Computed values

At the r²SCAN+SOC level, rhombohedral Au3CsK2P2 (No. 166) shows a hole-band spin splitting of 0.00 meV, a valence-band spin-splitting constant of 0.00 eV Å, a conduction-band spin splitting of 0.00 meV and a k-linear conduction-band spin-splitting coefficient of 0.00 eV Å.

At the r²SCAN+SOC level, Nb4Ni5Sn5 (I-4) shows a hole-band spin splitting of 7 meV, a valence-band spin-splitting constant of 0.10 eV Å, a conduction-band spin splitting of 4 meV and a k-linear conduction-band spin-splitting coefficient of 0.15 eV Å.

At the r²SCAN+SOC level, tetragonal AgBiMo2O8 (No. 119) shows a hole-band spin splitting of 1 meV and a conduction-band spin splitting of 0.00 meV.

According to r²SCAN+SOC, monoclinic AgBO6Si2 (No. 15) has a hole-band spin splitting of 0.00 meV, a valence-band spin-splitting constant of 0.00 eV Å, a conduction-band spin splitting of 0.00 meV and a k-linear conduction-band spin-splitting coefficient of 0.00 eV Å.

At the r²SCAN+SOC level, rhombohedral BP (boron phosphide) (No. 166) shows a hole-band spin splitting of 0.00 meV, a valence-band spin-splitting constant of 0.00 eV Å, a conduction-band spin splitting of 0.00 meV and a k-linear conduction-band spin-splitting coefficient of 0.00 eV Å.

At the r²SCAN+SOC level, trigonal BaCl6KSc (No. 163) shows a hole-band spin splitting of 0.00 meV, a valence-band spin-splitting constant of 0.00 eV Å, a conduction-band spin splitting of 0.00 meV and a k-linear conduction-band spin-splitting coefficient of 0.00 eV Å.

According to r²SCAN+SOC, monoclinic As2HfIr2Zr (No. 6) has a hole-band spin splitting of 7 meV, a conduction-band spin splitting of 0.00 meV and a k-linear conduction-band spin-splitting coefficient of 0.08 eV Å.

According to r²SCAN+SOC, tetragonal HgIK (No. 129) has a hole-band spin splitting of 0.00 meV, a valence-band spin-splitting constant of 0.00 eV Å, a conduction-band spin splitting of 0.00 meV and a k-linear conduction-band spin-splitting coefficient of 0.00 eV Å.